According to HSE06, As on O's site in monoclinic HfO2 (P21/c) (on the O site with 4 Hf neighbours at a mean 2.20 Å, net spin 0 μB at charge +3 and 1 μB at charge +2, in a metastable form at charge +2) (remark: it has rearranged away from the named sites; one charge is never the lowest (negative U); such barriers missed their lab check, and real ones can be far lower) has a Marcus barrier for conduction-band electron capture by the +3 charge state of 0.01 eV.